{"formula": "Ba3Ru2O7", "sg": "I4/mmm, tetragonal", "xc": "DFT-r2SCAN", "remark": "the magnetic order is undecided", "maximum local moment m_max [μ_B]": 1.14, "μ_0M_s [T]": 0.28, "absolute value of the spin polarization at EF [%]": 77, "energy change from FM to the most stable non-FM ordering [meV per magnetic atom]": 1}
{"formula": "Ag2SiSe3", "sg": "Cc, monoclinic", "xc": "DFT-r2SCAN", "E_f [eV atom⁻¹]": -0.3}
{"formula": "Ag2Ga2TeS3", "sg": "C2", "xc": "r²SCAN's bands fitted to HSE06's (with spin-orbit coupling)", "HSE06+SOC band gap of the bands used [eV]": 1.92}
{"formula": "(0 0 1)-oriented Zr4MoN4 surface", "sg": "I4/m, tetragonal", "xc": "DFT-r2SCAN", "surface energy σ [J m⁻²]": 1.7}
{"formula": "(0 0 1)-oriented Cu2ZnSiSe2S2 surface", "sg": "C2, monoclinic", "xc": "r²SCAN+rVV10", "surface energy σ [J m⁻²]": 0.8}
{"formula": "Ca3Bi2O7", "sg": "Cmc2_1, orthorhombic", "xc": "r²SCAN, from the optical spectrum", "plasma frequency of the conduction electrons [eV]": 2.15}
{"formula": "NaRa3Ti5Ta3O21", "sg": "Cmc2_1, orthorhombic", "xc": "DFT-r2SCAN", "shear elastic modulus [GPa]": 82, "Young's modulus of elasticity [GPa]": 210}
{"formula": "stannite-type CuZn2InS4", "xc": "DFT-r2SCAN", "computed minimum direct energy gap [eV]": 1.19}